First-principles data

Calculations on the point defect Mg(Hf) in o-hafnium oxide [#29] with hybrid DFT (HSE06) yield a nearest-neighbor Mg-O distance (charge state +1) of 1.97 Å, an off-center displacement of Mg (charge state +1) of 0.32 Å, a nearest-neighbor Mg-O distance (charge state 0) of 1.97 Å, an off-center displacement of Mg (charge state 0) of 0.30 Å, a nearest-neighbor Mg-O distance (charge state -2) of 2.05 Å and an off-center displacement of Mg (charge state -2) of 0.11 Å.